According to rev-vdW-DF2, SiCl3OH(ads) on Si-terminated t-WSi2(112) (O precoverage = 12.9 nm⁻²) (surface cell area 1.24 nm²) (remark: the surface itself rearranges; it may split as it lands; may include a further rebuilding of the surface) has a minimum adsorbate–surface O–Si distance of 1.88 Å, an O–H bond length in the adsorbate of 1.03 Å, an O–Si bond length in the adsorbate of 1.70 Å and a max. Si-Cl bond length (adsorbate) of 2.03 Å.